Q: What does r2SCAN+rVV10 with HSE06 band edges give for an interstitial F atom (Fᵢ) in antimonselite (antimony(III) selenide) (remark: a lower state may be missing)?
A: The max. stable charge state q is 1 e and the lowest stable net charge is -1 e.

Task: estimate the DD-RSH-CAM result for Br on Sb's site in Al8SbAs7 [F-43m] (an ordered alloy) (remark: a further charge may be stable).
Answer: max. stable charge state q 2 e and lowest stable net charge 0.00 e

Q: What does DFT-HSE06 give for Se-site Bi (BiSe) in sphalerite zinc(II) selenide (remark: a charge may not be stable; a further charge may be stable; not checked against measurements)?
A: The max. stable charge state q is 3 e.

Task: estimate the DD-RSH-CAM result for Ga-site Ge (GeGa) in ordered Ga₀.₈₇₅Al₀.₁₂₅As [F4̄3m] (ordered compound, not a random alloy, Wyckoff site 4a, 4 × As at d_avg = 2.46 Å) (remark: this method missed its lab check).
Answer: max. stable charge state q 1 e and lowest stable net charge 0.00 e

Task: estimate the r2SCAN+rVV10 with HSE06 band edges result for Ge-site Ir (IrGe) in ordered GeSe₀.₂₅S₀.₇₅ [P1̄] (chemically ordered alloy, 2i lattice site, coordination shell of 2 S and 1 Se with mean radius 2.48 Å).
Answer: max. stable charge state q 1 e and lowest stable net charge -3 e

Q: What does DD-RSH-CAM give for Ti-site In (InTi) in cubic strontium titanium oxide (remark: this method missed its lab check)?
A: The max. stable charge state q is 1 e and the lowest stable net charge is -1 e.

Task: estimate the DD-RSH-CAM result for Y on Ti's site in rhombohedral BaTiO3 [R3m] (remark: this method missed its lab check).
Answer: max. stable charge state q 1 e and lowest stable net charge -1 e

Q: What does DFT-HSE06 give for an interstitial Au atom (Auᵢ) in zincblende aluminium phosphide (remark: a lower state may be missing; a further charge may be stable; this method missed its lab check)?
A: The max. stable charge state q is 1 e and the lowest stable net charge is -1 e.

Q: What does DFT-HSE06 give for an interstitial Ni atom (Niᵢ) in B-niobia [C2/c] (remark: a further charge may be stable; a lower state may be missing; this method missed its lab check)?
A: The max. stable charge state q is 4 e and the lowest stable net charge is 0.00 e.

Task: estimate the DD-RSH-CAM result for Er on Ge's site in cristobalite-like GeSe2 [I-42d] (remark: this method missed its lab check).
Answer: max. stable charge state q 1 e and lowest stable net charge -1 e

Task: estimate the DFT-HSE06 result for an interstitial B atom (Bᵢ) in zincblende gallium(III) phosphide [F4̄3m] (remark: a charge may not be stable; a lower state may be missing; a further charge may be stable; this method missed its lab check).
Answer: max. stable charge state q 3 e

Q: What does DD-RSH-CAM give for B-site Bi (BiB) in zincblende boron arsenide (remark: a further charge may be stable)?
A: The max. stable charge state q is 2 e and the lowest stable net charge is 0.00 e.

Task: estimate the DD-RSH-CAM result for Ga-site Pd (PdGa) in luzonite Ga₀.₇₅Al₀.₂₅As [P4̄3m] (ordered alloy).
Answer: max. stable charge state q 1 e and lowest stable net charge -2 e

Q: What does DD-RSH-CAM give for In-site W (WIn) in ordered In₀.₂₅Al₀.₇₅As [P4̄3m] (ordered alloy)?
A: The max. stable charge state q is 1 e and the lowest stable net charge is -1 e.

Q: What does DD-RSH-CAM give for Hf-site Cu (CuHf) in CdI2-type hafnium disulphide (remark: this method missed its lab check)?
A: The max. stable charge state q is 0.00 e.

Task: estimate the DD-RSH-CAM result for B-site Pt (PtB) in cubic boron nitride (remark: a charge may not be stable).
Answer: max. stable charge state q 3 e

Q: What does DD-RSH-CAM give for Si-site Ga (GaSi) in zircon (ZrSiO₄) (remark: the carriers may be the host's own; a charge may not be stable; a further charge may be stable; this method missed its lab check)?
A: The max. stable charge state q is 1 e.

Task: estimate the r2SCAN+rVV10 with HSE06 band edges result for Mo on Ge's site in Ge4Se3S [P-1] (an ordered alloy, on the 2i site with 1 S + 2 Se neighbours at a mean 2.53 Å).
Answer: max. stable charge state q 1 e

Task: estimate the DFT-HSE06 result for Al-site vanadium in ordered Ga₀.₁₂₅Al₀.₈₇₅N [Cm] (atomically ordered alloy, substitution at the 4b Wyckoff site, 4 neighbouring N atoms, average site–N distance 1.89 Å) (remark: this method missed its lab check).
Answer: max. stable charge state q 2 e and lowest stable net charge -1 e

Task: estimate the r2SCAN with HSE06 band edges result for Na on Mg's site in MgZnO2 [Pmc21] (an ordered alloy) (remark: a further charge may be stable; this method missed its lab check).
Answer: max. stable charge state q 0.00 e and lowest stable net charge -1 e

Q: What does DFT-HSE06 give for Ge on Sb's site in GaAlSb2 [P-4m2] (an ordered alloy) (remark: not checked against measurements)?
A: The max. stable charge state q is 0.00 e and the lowest stable net charge is -1 e.

Q: What does r2SCAN+rVV10 with HSE06 band edges give for an interstitial Mn atom (Mnᵢ) in α-arsenic(III) selenide (remark: a lower state may be missing; a further charge may be stable)?
A: The max. stable charge state q is 2 e.

Q: What does DFT-HSE06 give for interstitial Ag in zinc-blende CdS [F-43m] (remark: a lower state may be missing; this method missed its lab check)?
A: The max. stable charge state q is 1 e and the lowest stable net charge is 0.00 e.

Q: What does r2SCAN with HSE06 band edges give for Al-site Er (ErAl) in Al₇BN₈ [Cm] (atomically ordered alloy, substitution at the 4b Wyckoff site, 4 neighbouring N atoms, average site–N distance 1.90 Å) (remark: a further charge may be stable)?
A: The max. stable charge state q is 2 e.